Computed values

## Sc4SeS2 (R-3m), Va_S⁰ defect, 28-atom supercell
r2SCAN+SOC results
density of states within about 0.4 eV of the Fermi level: 0.647 states/eV per atom

## CoAl5 (I4/mcm), neutral Co interstitial, 24-atom cell
PBEsol+DMFT results
largest lasting moment of a d shell in the paramagnet: 0.083 μB
largest instantaneous moment of a d shell: 1.311 μB